DFT results

Q: What does rev-vdW-DF2 give for solid Sn(C9H15N2Si)Cl3 (C9H15N2Si has SMILES Cc1cccc([N-][Si](C)(C)C)n1) (molecular solid, space group: P-1, formula units per primitive cell: 4)?
A: The density is 1.776 g/cc.

Q: What does LAK on r2SCAN geometries give for a Ga atom (bonded to 4 O; 3.93 Å from the defect) at an O vacancy holding one H (charge -1; as H on metal; the missing O was bonded to 2 Ga and 2 Zn; nearest metals Zn at 2.0 Å, Ga at 2.0 Å, Zn at 2.0 Å, Ga at 2.4 Å and Zn at 3.3 Å) in InGaZnO4 in the amorphous phase (remark: such values missed their lab check; a learned potential made the glass; metals trap two of the electrons, and in HSE06 such forms are almost never as stable as charge +1; the sign means little, as η is near 1)?
A: The nuclear quadrupole coupling constant C_Q of ⁷¹Ga is 13.8 MHz.

Task: estimate the one-shot HSE06 on r2SCAN+rVV10 orbitals and geometries result for a slab model of the orthorhombic Pca21 ZrO2 (011) surface (free-standing, 8 cation layers) (clean slab at -1.5% equibiaxial strain, polar axis along [001], surfaces named for the initial (as-cut) polarization direction) (remark: not checked against measurements; the film left that phase as it relaxed, and what it became depends on the search).
Answer: surface excess energy per unit area, averaged over both sides and referenced to the equally strained crystal 1.132 J m-2 and formation energy from unstrained monoclinic (P21/c) bulk 401.2 meV per cation

Task: estimate the BEEF-vdW on rescaled rev-vdW-DF2 geometries result for the Si_Rh defect 2.3 Å beneath the Al/Rh-terminated (110) surface of RhAl (remark: the same calculation in rev-vdW-DF2 missed its lab check on pure metals; metastable, as a structure with a displaced host atom lies lower).
Answer: substitutional formation energy E_form (Si supplied by solid silicon, Rh removed to solid rhodium) 2.70 eV and E_segr from a like site at 4.3 Å depth to this site (negative if exothermic) -0.78 eV

Task: estimate the optB88-vdW//rev-vdW-DF2 result for CH2N* ⟶ HCN* + H* at the Si-terminated (011) facet of IrSi (lattice constants b < a < c) (remark: the same calculation in rev-vdW-DF2 missed its lab check).
Answer: activation energy from the adsorbed reactant 1.23 eV

Task: estimate the r2SCAN on r2SCAN+rVV10 geometries result for one Kr atom in densified vitreous SiO2 (lowest-energy site in one cell, centered 2.77 Å from the nearest atom of the pristine glass, shortest contact Kr–O 2.93 Å) (remark: not checked against measurements; the glass is a bond-switching model).
Answer: E_sol (vs. free gas, < 0 if bound) 0.58 eV

Task: estimate the PBEsol (partly with r2SCAN force constants) + T-matrix and Boltzmann transport result for a vacancy on the O sublattice of magnesium oxide (N_defect = 1E+20 cm-3, zero defect charge) (remark: the same calculation in r2SCAN missed its lab check; the change in the bonds probably reaches beyond the atoms calculated; a lower structure may have been missed; this charge state may not be the stable one).
Answer: lattice thermal conductivity at 300 K with a boundary scattering length of 20 nm 18.7 W/(m K), lattice thermal conductivity at 300 K with a boundary scattering length of 100 nm 30.7 W/(m K) and lattice thermal conductivity at 300 K with a boundary scattering length of 1000 nm 41.5 W/(m K)

Task: estimate the ωB97M-V/SMD//B3LYP-D4 with 12 explicit outer waters result for [NiF2(OH)(H2O)3]⁻ in aqueous solution (octahedral triplet, two unpaired electrons).
Answer: total IAO charge on the outer water molecules -0.32 e

Task: estimate the rev-vdW-DF2 on r2SCAN+rVV10 geometries result for Pd adatom on free-standing graphene with a divacancy (remark: not checked against measurements; leaving the opening costs more).
Answer: activation energy for penetration of the sheet from the site where it lands 0.14 eV

Task: estimate the PBE0-D3(BJ)//ωB97X-D3(BJ) result for the gas-phase electron-impact dissociative ionization GeF2Br2 + e⁻ → F⁺ + GeFBr2 + 2e⁻ (remark: not checked against measurements).
Answer: minimum energy thermochemically required for the reaction at 0 K 22.30 eV

Task: estimate the optB86b-vdW on r2SCAN geometries result for Cu_{Ta} in tantalum nitride [P-6m2, #187] (remark: not checked against measurements).
Answer: E_sol(Cu), μ_Cu = E_bulk(Cu), μ_Ta = E_bulk(Ta) 4.00 eV

Task: estimate the rev-vdW-DF2//r2SCAN+rVV10 result for the reaction HfCl4 → HfCl3* + Cl* at a full inhibitor layer of acetylacetone (enol) (bound by Hacac + OH* → C5H7O2* + H2O; 2.8 per nm²) on Cu2O(100) with 5.6 bridging OH per 100 Å² (model for the native oxide on copper) (1.43 nm² supercell) (remark: not checked against measurements; from a constrained structure, not a true saddle; the top may be a constrained point on the way into the layer).
Answer: TS energy relative to separated reactants 0.37 eV and E_TS(inhibited) − E_TS(uninhibited), each at its best site 1.18 eV

Q: What does transition-state theory on ωB97M-V//r2SCAN+rVV10 give for the reaction N-H* + Hf(NO3)4 → N-Hf(NO3)3* + HNO3 at a full inhibitor layer of acetic acid (bound by AcOH + NH2* → C2H3O2* + NH3; 4.3 per nm²), less one molecule per cell, on amorphous Si3N4 surface with 4.3 NH2 nm⁻² and 4.3 NH nm⁻² (1.16 nm² surface unit cell, gas-phase pressure of 10 Pa) (remark: not checked against measurements; its edge-sharing tetrahedra may be unusually reactive; one patch of a glass that a learned potential made; the slab has a lower form; with estimated vibrations)?
A: The log10 of the net rate per site in s⁻¹ at 150 °C, ignoring competing reactions is -3.9, the log10 of the net rate per site in s⁻¹ at 250 °C, ignoring competing reactions is -1.8 and the log10 of the net rate per site in s⁻¹ at 350 °C, ignoring competing reactions is -2.0.

Task: estimate the r²SCAN result for the N-terminated rock-salt TaN(111) / CsCl-type RuAl(110) junction (written bottom/top, 12:8 surface unit cells matched, mismatch strain up to 2.2%, each crystal twisted by 8° from the previous one (close-packed rows)) (remark: an idealized interface).
Answer: interlayer spacing (between the lower TaN and the upper RuAl) 1.82 Å, smallest nearest-neighbour N–Al separation between the lower TaN and upper RuAl crystals 2.04 Å, smallest nearest-neighbour N–Ru separation between the lower TaN and upper RuAl crystals 2.03 Å, smallest nearest-neighbour Ta–Al separation between the lower TaN and upper RuAl crystals 2.88 Å and smallest nearest-neighbour Ta–Ru separation between the lower TaN and upper RuAl crystals 2.68 Å

Q: What does B3LYP-D4/C-PCM with 12 explicit outer waters give for [Ce(C2H4O2)(OH)(H2O)7]³⁺ in aqueous solution (capped square antiprismatic, singlet, ligand bound by 1 carboxyl O, protonated at carboxyl O; ligand, in any protonation state: acetate)?
A: The mean length of the Ce–O bonds to the ligand's carboxyl donors is 2.606 Å, the mean Ce–O(hydroxo) distance is 2.060 Å, the mean Ce–O(water) bond distance is 2.536 Å, the total number of HBs donated to the outer solvating waters is 13 and the hydrogen-bond number N_HB (donor: outer waters, acceptor: solute) is 4.

Task: estimate the r2SCAN+rVV10 result for substrate-free 1L h-BN with one adsorbed Y atom (remark: the electrons may not be bound; the conduction band edge is a weakly bound state; such values missed their lab check).
Answer: E_CBM - E(0/-1) 0.40 eV

Task: estimate the CCSD(T)//ωB97X-D3(BJ) result for the Br⁻ + GaH2⁺ ion-pair channel of gas-phase GaH2Br under electron impact (remark: not checked against measurements).
Answer: minimum energy thermochemically required for the reaction at 0 K 7.70 eV

Task: estimate the rev-vdW-DF2//r2SCAN+rVV10 result for the reaction O-H* + Mo(NtBu)2(NMe2)2 → O-Mo(NtBu)2(NMe2)* + HNMe2 (Mo(NtBu)2(NMe2)2 = bis(tert-butylimido)bis(dimethylamido)molybdenum) at a full inhibitor layer of bis(dimethylamino)dimethylsilane (bound by SiMe2(NMe2)2 + H* → SiC4H12N* + C2H7N; 1.8 per nm²) on amorphous Al2O3 with 7.2 OH/nm² (1.11 nm² supercell) (remark: not checked against measurements; an unconfirmed saddle; crowded by its periodic images; one patch of a glass that a learned potential made; the slab has a lower form).
Answer: surface reaction barrier starting from the adsorbed state 1.37 eV

Q: What does ωB97M-V//ωB97X-D3(BJ) give for the reaction Al(CH3)2Cl(g) + Si2H6(g) → Al(SiH3)(CH3)Cl(g) + SiH3CH3(g) (remark: not checked against measurements)?
A: The Δ_rH(298 K) is 5.9 kJ mol⁻¹, the ΔG of reaction at 100 °C and 1 bar is 3.8 kJ mol⁻¹, the ΔG of reaction at 200 °C and 1 bar is 3.5 kJ mol⁻¹, the ΔG of reaction at 300 °C and 1 bar is 3.2 kJ mol⁻¹ and the ΔG of reaction at 400 °C and 1 bar is 3.0 kJ mol⁻¹.

Q: What does PBEsol give for Rh [Fm-3m] (under a constant hydrostatic pressure of 8 GPa, in tension along [100], other stresses relaxed, stress and strain counted from the hydrostatic state) (remark: not checked against measurements; in r2SCAN an instability sets in before the peak)?
A: The ideal tensile strength σ_ideal at the first Cauchy stress maximum is 46.7 GPa and the engineering strain at the peak of the tensile stress–strain curve is 32.5 %.

Q: What does r²SCAN give for an O atom (bonded to 2 In and 2 Zn; 3.12 Å from the defect) at an O vacancy (charge +2; the missing O was bonded to 1 In and 3 Zn; nearest metals Zn at 1.8 Å, Zn at 2.4 Å, Zn at 2.5 Å, Zn at 2.9 Å and In at 3.2 Å) in amorphous In-Ga-Zn oxide (In:Ga:Zn = 5:1:6) (remark: not checked against measurements; a learned potential made the glass; without the cell's charged background, about 0.2 eV higher per unit of positive charge; with the core hole its sign may differ)?
A: The initial-state contribution to the O 1s binding energy shift from the average over O atoms in the defect-free film is -0.07 eV and the initial-state O 1s core-level shift (CLS) from the same atom's binding energy in the pristine structure is -0.34 eV.

Task: estimate the r2SCAN + spin-orbit coupling result for PdAl [P2_13, #198] (geometry optimized at the r²SCAN level).
Answer: ρ₀λ product (constant mean free path approximation) 18.6 ×10⁻¹⁶ Ω m²

Q: What does optB88-vdW//rev-vdW-DF2 give for SiH2N(C(CH3)(NCH3))(CH3) adsorbed on Ru(10-15) (remark: the same calculation in rev-vdW-DF2 missed its lab check; some starts fell apart, so it may be short-lived)?
A: The formation energy w.r.t. CH4(g) + NH3(g) + SiH4(g) + H2(g) is 0.13 eV.

Q: What does rev-vdW-DF2 on r2SCAN+rVV10 geometries give for the reaction Si-N + HF → Si-F + H-N of one molecule with one Si-N bond in amorphous hydrogenated silicon carbonitride (a-SiCN:H) containing 21 at.% hydrogen (Si46N32C26H28 model) (one representative 1.73 Å bond, attacked Si coordinated by 2 N and 2 C, leaving N by 3 Si at 121° and 122° to that bond) (remark: barely checked against measurements; the glass is a bond-switching model; this glass's gap and easiest reactions may be those of defects; probably about 0.2 eV too low, to judge by coupled cluster on molecules; the highest of 2 saddles; the attacked bond doesn't fully break)?
A: The ΔE‡ (relative to the separated gas molecule and glass) is 1.05 eV and the activation energy relative to the molecule's lowest-energy state next to the bond is 1.36 eV.